DFT results

Task: estimate the HSE06-D3(BJ)//r²SCAN+rVV10 result for the reaction O-H* + (O)2Zr(NEtMe)2* → (O)3Zr(NEtMe)* + HNEtMe (later ligand exchange; following O-H* + Zr(NEtMe)4 → O-Zr(NEtMe)3* + HNEtMe and then O-H* + O-Zr(NEtMe)3* → (O)2Zr(NEtMe)2* + HNEtMe; the grafted Zr is bonded to four O of the surface) on hydroxylated monoclinic ZrO$_{2}$(-111), with 4.5 bridging OH per nm² (1.33 nm² cell) (remark: the initial surface has a lower form).
Answer: theoretical initial band gap E$_{g}$ of the thin slab with its surface states 4.33 eV, position of the slab's highest filled level on the vacuum scale prior to the reaction step -5.94 eV and lowest unoccupied orbital energy of the unreacted slab on the vacuum scale -1.61 eV